First-principles data

At the BEEF-vdW level, V4Ni3 (space group P6/mmm) shows an enthalpy of formation of -0.15 eV per atom.
According to SOGGA, V6Cr5Al (space group Immm) (remark: doubtful: it includes the strain energy of another functional's geometry) has an enthalpy of formation of -0.09 eV per atom.
At the MACE-MPA-0 (machine-learned potential) level, CoFe₂Si (space group Fm-3m, no. 225) shows an enthalpy of formation of -0.21 eV per atom.
At the SCAN+rVV10 level, Co₅Ni₃ (space group Cmmm, no. 65) (remark: doubtful: it includes the strain energy of another functional's geometry) shows an enthalpy of formation of -0.03 eV per atom.
At the SCAN level, Ir₄HgTl₃ (space group P4/mmm, no. 123) (remark: doubtful: it includes the strain energy of another functional's geometry) shows an enthalpy of formation of 0.78 eV per atom.
According to hybrid DFT (HSE06), Na₂YBiO₄ (space group P2/m, no. 10) (remark: doubtful: it includes the strain energy of another functional's geometry) has an enthalpy of formation of -2.10 eV per atom.
According to PET-OMAD-S (machine-learned potential), PbCdSnS3 (space group P3m1) has an enthalpy of formation of -0.52 eV per atom.
According to r²SCAN-L, CoPt₂Cu₃ (space group Pmmm, no. 47) (remark: doubtful: it includes the strain energy of another functional's geometry) has an enthalpy of formation of -0.07 eV per atom.
According to WC, InGaPSb (space group P-4m2, no. 115) has an enthalpy of formation of -0.13 eV per atom.
At the hybrid DFT (HSE06) level, PTlF₆ (space group R-3, no. 148) (remark: doubtful: it includes the strain energy of another functional's geometry) shows an enthalpy of formation of -2.63 eV per atom.
According to PBE+U, Sr₂CaNi₃O₆ (space group Fmmm, no. 69) has an enthalpy of formation of -1.99 eV per atom.
At the BEEF-vdW level, ordered Au₂Te₀.₅Se₂.₅ (space group I4/m, no. 87) shows an enthalpy of formation of 0.09 eV per atom.
According to DFT (LDA), Sc₄FePt (space group P4/mmm, no. 123) (remark: doubtful: it includes the strain energy of another functional's geometry) has an enthalpy of formation of -0.45 eV per atom.
According to SevenNet-l3i5 (machine-learned potential), V₅ReFe₄ (space group P4/mmm, no. 123) has an enthalpy of formation of -0.23 eV per atom.
According to rev-vdW-DF2, AgNi₃Al₄ (space group P4/mmm, no. 123) has an enthalpy of formation of -0.49 eV per atom.
According to optPBE-vdW, La₂Ta₂C₃ (space group C2/m, no. 12) has an enthalpy of formation of -0.41 eV per atom.
According to DFT (PBEsol), In₂Ga₂PSb₃ (space group R-3m, no. 166) has an enthalpy of formation of 0.00 eV per atom.
According to vdW-DF-cx, NaLa₂TlSe₄ (space group P2/m, no. 10) (remark: doubtful: it includes the strain energy of another functional's geometry) has an enthalpy of formation of -1.63 eV per atom.
According to DFT (PBEsol), FeTl₂ (space group I4₁/amd, no. 141) has an enthalpy of formation of 0.55 eV per atom.
According to HSE06+D3(BJ), C₆H₆FNO (space group P2₁, no. 4) has an enthalpy of formation of -0.30 eV per atom.
According to DFT (PBE), Y₃Ni₄Si₄ (space group Immm, no. 71) has an enthalpy of formation of -0.79 eV per atom.
According to DFT (r2SCAN), Ga₅N₂Sb₃ (space group Cm, no. 8) has an enthalpy of formation of 0.00 eV per atom.
According to OFR2, Ta₇Rh₆ (space group R-3m, no. 166) (remark: doubtful: it includes the strain energy of another functional's geometry) has an enthalpy of formation of -0.42 eV per atom.
According to PET-OMat-S (machine-learned potential), Zr3Rh2PdAl3 (space group P-62m) has an enthalpy of formation of -0.83 eV per atom.